crystal, space group, case, functional, result
Ge₇S₃SeTe₃, P1, "C dopant on a Ge site (site 3 of 7), substitution level 1/14", GGA-PBEsol, substitution energy E_sub 4.0 eV
Mo6Cr7, R-3m, -, GGA-PBEsol, bulk modulus 276 GPa